First-principles data

HfVSe2Te2 (space group P-3m1, trigonal)
functional: r²SCAN+rVV10
magnetic moment: 0.2 μB per atom

SbBP2 (space group P3m1, trigonal)
functional: GGA-PBEsol
lowest optical phonon at the zone centre (negative if imaginary): -35.98 cm⁻¹

Li2SrTiO4 (space group I-42m), on the lattice of Li2BaTiO4
functional: r2SCAN meta-GGA
lowest optical phonon at the zone centre (negative if imaginary): 120.8 cm⁻¹
mean electronic relative permittivity: 3.300
long-wavelength refractive index (mean over directions): 1.817
birefringence (extraordinary less ordinary index): 0.010

YScO4 (space group Cm), -1% biaxial strain in the (010) plane
functional: GGA-PBEsol
energy relative to the unstrained cell: 1.491 meV/atom
mean in-plane stress, positive in tension: -2.041 GPa

Mg2Cd2STe3 (space group Pmm2)
functional: r2SCAN meta-GGA
formation energy: -0.9 eV per atom

Cd3HgSb4P4 (space group R3m, rhombohedral)
functional: GGA-PBEsol
remark: doubtful
density of states within about 0.4 eV of the Fermi level: 0.367 states/eV per atom

NaBeAs (space group P6_3/mmc, hexagonal)
functional: HSE06 hybrid DFT
calculated band gap: 2.0 eV

BaAl2S2Se2 (space group Cccm)
functional: GGA-PBEsol
remark: doubtful
electron effective mass: 0.63 electron masses

SrO3 (space group Aea2, orthorhombic), on the lattice of CaO3
functional: DD-r²SCANH
calculated smallest direct gap: 6.441 eV

Mg3Sn3Zn2O8 (space group P4mm, tetragonal)
functional: MACE-MPA-0 (machine-learned potential)
volume: 14 Å³ per atom

Mg4MnSe2Te3 (space group Imm2, orthorhombic)
functional: HSE06 hybrid DFT
remark: not the ground state; doubtful
hole mass (harmonic mean over directions): 0.529 m_e

RbBaHgBi (space group F-43m, cubic)
functional: GGA-PBEsol
lowest optical phonon at the zone centre (negative if imaginary): 36.03 cm⁻¹
birefringence (extraordinary less ordinary index): 0.000